## bixbyite In2O3 (space group Ia-3), Ru on In's site, charge +1, spin 1, on the In site with 6 O at a mean 2.18 Å, about Ci symmetry, nucleus: In with 6 O at 2.12 to 2.30 Å, 3.34 Å from the atom with the most spin, mean of 2 alike
HSE06 results
remark: the isotropic part lacks core polarization
isotropic ¹¹⁵In hyperfine coupling a: 70.3 MHz
axial ¹¹⁵In hyperfine coupling b (A∥ = a + 2b): 3.16 MHz

## ZB InP, carbon-on-phosphorus substitution neighboring a cadmium-on-indium substitution, charge -1, spin 1/2, about C3v symmetry, nucleus: In with 4 P at 2.56 to 2.57 Å, 6.24 Å from the atom with the most spin, mean of 3 alike
DD-PBE0 on HSE06 geometries results
remark: rough, as it's sensitive to the k-mesh; the isotropic part lacks core polarization
isotropic ¹¹⁵In hyperfine coupling a: 3.09 MHz
axial ¹¹⁵In hyperfine coupling b (A∥ = a + 2b): 2.85 MHz

## wurtzite GaN, indium-on-gallium substitution neighboring a manganese-on-gallium substitution, charge -1, spin 5/2, about Cs symmetry, nucleus: In with 4 N at 2.08 to 2.11 Å, part of the defect, 3.21 Å from the atom with the most spin
DD-PBE0 on HSE06 geometries results
remark: the isotropic part lacks core polarization
isotropic ¹¹⁵In hyperfine coupling a: 9.37 MHz
axial ¹¹⁵In hyperfine coupling b (A∥ = a + 2b): 0.65 MHz